DFT (PBE) run on Pb4HfZr3S12 [Pm] (remark: doubtful: it includes the strain energy of another functional's geometry) finished: ΔE_mix vs. Pnma PbZrS3 and Pnma PbHfS3 = 0.289 meV/atom
HSE03 run on Pb2HfZrS6 [Pmc21] (remark: doubtful: it includes the strain energy of another functional's geometry) finished: ΔE_mix vs. Pnma PbZrS3 and Pnma PbHfS3 = 0.377 meV/atom